Calculations on GaInO3 II(10-10) surface (11.4 Å thin film) with SevenNet-0 (machine-learned potential) yield a surface energy of 0.81 J/m2.

With PBE, we obtain for nickel replacing cobalt (14-fold site) in PtCo2Fe3 (space group #10) (x_Ni = 12.5%) (remark: doubtful: the cells may differ in a second way, such as a distortion that only some of them made, so their differences needn't come from the stated change) a density of states within about 0.4 eV of the Fermi level of 0.796 states/eV per atom, a spin polarisation near the Fermi level of -54.68 %, a net spin moment of the cell of 47.6 μB and a largest spin moment on one atom of 2.891 μB.

With HSE06, we obtain for a nanosheet of SnTiS2Se2 (remark: doubtful: the run may have ended in a false, metastable or unconverged electronic or spin state) a calculated band gap of 0.00 eV.

Calculations on a neutral Al vacancy (next to 8 Al, 3 Ti and 1 W) in TiWAl6 (space group C2/m) (24-atom cell, from the pure elements) with SCAN (remark: doubtful: it includes the strain energy of another functional's geometry) yield a defect formation energy of 2.29 eV.

Calculations on a slab model of the (0001) surface of IrRu2 (≈13-Å-thick layer, film plane {111} in the underlying cubic frame, outermost Ru exchanged for Fe) with PBEsol yield a density of states within about 0.2 eV of the Fermi level of 1.231 states/eV per atom, a spin polarisation near the Fermi level of -30.98 % and a largest spin moment on one atom of 2.694 μB.

With PBE, we obtain for the (100) surface of FeNiB2 (space group Pmn21) (6.1 Å film) (remark: doubtful) a mean distance to the nearest neighbour of 1.927 Å, a distance between the film's outermost nuclei of 4.661 Å and a shortest distance between two atoms of 1.787 Å.

With HSE06@PBE, we obtain for KSb2(010) surface (space group #12) (6.3 Å thin film) an ionization energy of 2.51 eV.

Calculations on a nanosheet of NbSSe (space group #186) (1 ML) with PBE+D3(BJ) (remark: doubtful) yield a work function of 5.60 eV.

With LDA, we obtain for gallium replacing germanium (site 1 of 2) in SnGe2SeTe2 (space group #8) (substituted fraction x = 1/8) (remark: doubtful: it includes the strain energy of another functional's geometry) a substitution energy of -0.35 eV.

With r2SCAN, we obtain for 2H-BaCoO3 (space group P63/mmc) a net moment of 0.20 μB/atom.

With PBEsol, we obtain for a slab model of the (110) surface of AlSc2Mg (approx. thickness 7 Å, Cd instead of the outermost Mg) a calculated band gap of 0.00 eV.

With PBE, we obtain for a slab model of the (100) surface of MnNbGe4 (approximately 8 Å in thickness, {001}-oriented in the parent tetragonal frame, tin in place of the outermost germanium) a net moment of 0.34 μB/atom.